DFT results

Compound & Space group & Case & Method & Remark & Result \\
\hline
tetragonal ScErP$_2$O$_8$ & #119 & - & PBEsol & - & largest spin moment on one atom 2.874 μB \\
orthorhombic AlB$_4$CrFe$_2$ & Pmmm & Zn-on-Al substitution, 1 out of 4 & r2SCAN & - & lattice constant a 2.856 Å; lattice constant b 2.923 Å; lattice constant c 8.080 Å; mean distance from the doped site to its 2 nearest neighbours 2.222 Å; change in volume per atom -0.794 % \\
tetragonal Hf$_3$P & I$\bar{4}$ & - & r²SCAN+SOC & - & density of states within about 0.4 eV of the Fermi level 0.614 states/eV per atom \\
Zn5Se3Te2 & R3m & - & r2SCAN & - & formation energy -0.7 eV per atom \\
tetragonal FeGa$_4$Rh$_5$ (110) & P4/mmm & film 4.2 angstroms in thickness & PBEsol & - & density of states within about 0.2 eV of the Fermi level 0.728 states/eV per atom; largest spin moment on one atom 3.195 μB \\
MgCd2Se3 & C2/m & (110) surface, 11.2 Å film & LDA & - & ionization energy 5.2 eV \\
tetragonal SiW (101) & P4/nmm & film 11.0 angstroms in thickness & LDA & doubtful: it includes the strain energy of another functional's geometry & surface energy 3.0 J/m² \\
cubic FeMnTi$_2$ & Fm$\bar{3}$m & neutral Fe antisite on the Mn site, 32-atom supercell, referenced to the pure elements & MACE-MPA-0 (machine-learned potential) & - & formation energy -0.2 eV \\
Mn3Fe4 & C2/m & (100) surface, 8.0 Å film & LDA & - & work function 4.0 eV \\
Ge2ZrTiO6 & R3m & Li substituting for Ge (site 2 of 2), 1 in 6 & DD-RSH-CAM & - & calculated widest gap near the Fermi level 1.809 eV; calculated gap between filled and empty levels 1.639 eV; net spin moment of the cell 1 μB; largest spin moment on one atom 0.390 μB \\
tetragonal O$_8$SiSn$_6$ & I$\bar{4}$m2 & Li-on-Sn substitution, 1 out of 12 & HSE06 & doubtful & calculated widest gap near the Fermi level 1.396 eV; net spin moment of the cell 0.500 μB; largest spin moment on one atom 0.028 μB \\
chalcopyrite As$_2$GaIn (110) & - & film 6.2 angstroms in thickness & r²SCAN+SOC & doubtful: it includes the strain energy of another functional's geometry & surface energy 0.7 J/m² \\
trigonal Al$_3$IrNiRh & P3m1 & neutral missing Ir atom, simulation box of 36 atoms & PBEsol & - & density of states within about 0.4 eV of the Fermi level 0.450 states/eV per atom \\
trigonal Co$_3$Fe$_2$Ge & P$\bar{3}$m1 & - & LDA & - & density of states within about 0.2 eV of the Fermi level 1.161 states/eV per atom; spin polarisation near the Fermi level -61.25 %; largest spin moment on one atom 2.589 μB \\
tetragonal Co$_5$FeGa$_2$ & I4/mmm & neutral Fe antisite on the Ga site, 32-atom supercell, referenced to the pure elements & r2SCAN & - & formation energy -0.3 eV \\
rhombohedral AlBaPdSr (11$\bar{2}$0) & R3m & film 4.4 angstroms in thickness & r²SCAN+D3(BJ) & - & work function 2.5 eV \\